Simulation summary

| compound | space group | case | theory | remark | result |
|---|---|---|---|---|---|
| Ca3OTe2 | P-3m1, no. 164 | - | LDA | - | directionally averaged hole effective mass (harmonic mean) 0.332 m_0 |
| Be2HgZn2Se5 | R3m, no. 160 | - | AK13 | - | directionally averaged hole effective mass (harmonic mean) 0.696 m_0 |
| HgInBr4 | P-1, no. 2 | - | rev-vdW-DF2 | - | directionally averaged hole effective mass (harmonic mean) 1.214 m_0 |
| PbBeZn2Te4 | P3m1, no. 156 | - | r2SCAN | - | directionally averaged hole effective mass (harmonic mean) 0.351 m_0 |
| C4H6Te2 | Fdd2, no. 43 | - | r2SCAN+D3(BJ) | doubtful | directionally averaged hole effective mass (harmonic mean) 2.891 m_0 |
| KTl2TaSe4 | I-42m, no. 121 | on the lattice of RbTl2TaSe4 | GAM | - | directionally averaged hole effective mass (harmonic mean) 1.247 m_0; C11 36.19 GPa; C12 5.33 GPa; C13 6.50 GPa; C33 18.07 GPa |
| LiBGeS4 | I-4, no. 82 | - | WC | - | directionally averaged hole effective mass (harmonic mean) 0.686 m_0 |
| BaLu2PdO5 | P4/mbm, no. 127 | - | r2SCAN | - | directionally averaged hole effective mass (harmonic mean) 2.117 m_0; median of the energy distribution of optical transitions 7.911 eV |
| SnGeS2Se2 | Cm, no. 8 | +1% biaxial strain in the (100) plane | AK13 | doubtful | directionally averaged hole effective mass (harmonic mean) 0.842 m_0 |
| α-KrF2 | I4/mmm | at 2 GPa | HSE06+D3 | doubtful | directionally averaged hole effective mass (harmonic mean) 2.660 m_0 |
| nitrous oxide (N2O) | Pnma, no. 62 | at 6 GPa | GLLB-SC | doubtful | directionally averaged hole effective mass (harmonic mean) 3.015 m_0 |
| SnClF3 | Cmcm, no. 63 | at 3 GPa | r2SCAN | - | directionally averaged hole effective mass (harmonic mean) 3.188 m_0 |
| LaInCl6 | C2/c | - | r2SCAN+D3(BJ) | doubtful | directionally averaged hole effective mass (harmonic mean) 2.278 m_0 |
| Ba3SrGe2O6 | P-3m1, no. 164 | +2% biaxial strain in the (10-10) plane | rev-vdW-DF2 | - | directionally averaged hole effective mass (harmonic mean) 0.922 m_0 |
| PZT 75/25 (Pb4Zr3TiO12) | P4/mmm, no. 123 | at 2 GPa | AM05 | doubtful | directionally averaged hole effective mass (harmonic mean) 0.475 m_0 |
| Ag2VPO6 | C2/m, no. 12 | -1% biaxial strain in the (100) plane | PBEsol | doubtful | directionally averaged hole effective mass (harmonic mean) 3.076 m_0 |